Within LDA, Sc2GaN3 [I4/mmm, #139] is found to have a volume per atom of 10.4 Å3/atom. Within PBE, Ca3Zn2CdS3Se3 [P31m, #157] (remark: doubtful) is found to have a hole eff. mass (directional harmonic avg.) of 0.354 mₑ. Within PET-MAD-S 1.6 (machine-learned potential), LiAlPI [P63mc] is found to have an elastic constant C11 of 25.64 GPa, an elastic constant C12 of 37.73 GPa, an elastic constant C13 of 6.22 GPa, an elastic constant C33 of 43.84 GPa and an elastic constant C44 of 3.99 GPa. hexagonal WC [P-6m2] was studied in PET-OMat-S (machine-learned potential), where its lowest zone-center optical phonon frequency (negative if imaginary) equals 566.0 1/cm. HfZrO4 [Pc] (-3% biaxial strain in the (001) plane) was studied in PET-MAD-S 1.6 (machine-learned potential), where its strain energy equals 31.18 meV per atom and its average in-plane stress (σxx + σyy)/2 (tensile > 0) equals -15.47 GPa. Within Stillinger-Weber (force field), CdHgZn2S4 [P1, #1] (P1 order with 58% unlike pairs) is found to have a transverse acoustic velocity vT in polycrystalline form of 2.321 km/s and a ΘD (elastic) of 275.5 K. Within EAM (force field), Ta3Mo5 [Pmmm] is found to have a lowest zone-center optical phonon frequency (negative if imaginary) of 86.10 1/cm. Ru4Rh2CoIrAl8 [Cmmm, #65] was studied in r²SCAN (remark: doubtful: it includes the strain energy of another functional's geometry), where its heat of formation equals -0.88 eV atom⁻¹. Al3O4 [Imma, #74] (at 3 GPa) was studied in PBE, where its density of states within about 0.4 eV of the Fermi energy equals 0.176 states/eV per atom. Cu2CdZnO4 [P4/mmm, #123] was studied in MACE-MPA-0 (machine-learned potential), where its modulus of rigidity (Hill average) equals 37.59 GPa, its Young's modulus (Voigt–Reuss–Hill average) equals 104.3 GPa, its elastic constant C11 equals 187.9 GPa, its elastic constant C12 equals 139.5 GPa, its elastic constant C13 equals 136.3 GPa and its elastic constant C33 equals 186.8 GPa. Within PBE, ZrSiO4 [F-43m, #216] is found to have a heat of formation of -3.04 eV atom⁻¹. In the lab, ZrSiO4 (zircon, I41/amd) shows a formation enthalpy of -486 kcal/mol (298 K). Within rSCAN, ordered AlP0.2Sb0.8 [R3m, #160] is found to have a conduction-band effective mass of 0.17 mₑ. Sr2HfTiO6 [Fm-3m] (+0.8% biaxial strain in the (111) plane) was studied in PBE, where its conduction-band effective mass equals 0.66 mₑ. Within LDA, GaB5N3P3 [P-6m2, #187] is found to have a computed Eg (direct) of 0.599 eV. CoSnH3 [Cmcm, #63] was studied in PBE+D3(BJ), where its cell parameter a equals 3.237 Å, its unit cell dimension b equals 13.18 Å, its unit-cell parameter c equals 4.684 Å, its volumetric mass density equals 6.007 g cm⁻³, its average nearest-neighbor distance equals 1.482 Å and its minimum first-shell distance around H equals 0.921 Å. Within PET-OMat-S (machine-learned potential), ordered AlP0.25Sb0.75 [Pmm2, #25] (-1% biaxial strain in the (001) plane) is found to have a volume per atom of 27.3 Å3/atom. Li3Co2AuO6 [C2/m] was studied in SevenNet-0 (machine-learned potential) (remark: doubtful: it relaxed to a cell whose proportions differ from the given one's by over 8%), where its lowest zone-center optical phonon frequency (negative if imaginary) equals -183.2 1/cm. Ba2ZrSnO6 [P4/mmm] was studied in PBE, where its lowest zone-center optical phonon frequency (negative if imaginary) equals 78.19 1/cm, its relative permittivity εr (electronic contribution, averaged over directions) equals 4.681, its directionally averaged long-wavelength refractive index equals 2.164 and its ne − no equals -0.009. Within LDA, Sr2PbNbO6 [P4/mmm, #123] is found to have a volume per atom of 14.5 Å3/atom. TaNb5AsP5 [Cm, #8] (+0.75% biaxial strain in the (010) plane) was studied in PBEsol, where its volume per atom equals 15.9 Å3/atom. Within HSEsol, Mn2AlO4 [Imma, #74] is found to have a total magnetic moment per atom of 0.07 Bohr magnetons per atom. Within PBE, YFeNi4Se8 [F-43m] (at 1.5 GPa) is found to have a volume per atom of 20.3 Å3/atom. Within SevenNet-l3i5 (machine-learned potential), SrSc2TiO6 [R32, #155] (remark: without LO-TO splitting) is found to have a maximum zone-center phonon frequency (no LO-TO splitting) of 726 1/cm. Within PBEsol, YAlO3 [Pnma, #62] is found to have a computed Eg (direct) of 5.682 eV.